First-principles data

HfO2 in Pbca was studied in DFT (PBEsol), where its theoretical band gap equals 3.95 eV. Experimentally, HfO2 (amorphous) has a band gap of 5.7 eV (electron energy loss spectroscopy).
The (11-20) surface of trigonal Cd2PI in P3m1, #156 (8.7 Å film) was studied in PET-OMAD-S+D3(BJ) (machine-learned potential), where its surface formation energy equals 0.45 J/m2.
Within DFT (PBE), a neutral O vacancy (site 3 of 4) in MgZn5O6 in R3 (24-atom cell) is found to have an average outward relaxation of the first-neighbor shell around the defect of -0.192 angstrom and a displacement d_max of the most displaced host atom of 0.254 angstrom.
Within PBE0@PBE, trigonal W2SeTe3 in P3m1, #156 is found to have a theoretical largest energy gap near the Fermi level of 1.859 eV and a theoretical occupied-unoccupied gap of 1.859 eV.